Simulation summary

HCl adsorbed on α-quartz SiO2(10-10) with 7.6 vicinal silanols per nm², coverage 0.76 per nm², intact | RPBE-D3//r2SCAN+rVV10 (remark: the same calculation in r2SCAN+rVV10 missed its lab check) | E_ads (negative for stable adsorption) -0.30 eV
CO adsorbed on bare Si(100), with buckled dimers (p(2×2)), coverage 0.85 per nm², intact | HSE06-D3//r2SCAN+rVV10 (remark: the same calculation in r2SCAN+rVV10 missed its lab check) | E_ads (negative for stable adsorption) -0.95 eV
H2 on amorphous Al2O3 (7.2 F per nm²), coverage 0.90 per nm², intact | RPBE-D3//r2SCAN+rVV10 (remark: not checked against measurements; one small patch, and a learned potential made the glass; the surface is metastable, as it has a lower form) | E_ads (negative for stable adsorption) -0.14 eV
adsorption system of CF2 on hydroxylated HfO2(-111) (monoclinic phase), 2.3 terminal and 2.3 bridging OH nm^-2, coverage 0.76 per nm², intact | RPA@PBEsol//r2SCAN+rVV10 (remark: not checked against measurements; at best metastable, as a reacted form is lower in r2SCAN+rVV10; a bond of the surface opens) | E_ads (negative for stable adsorption) -1.28 eV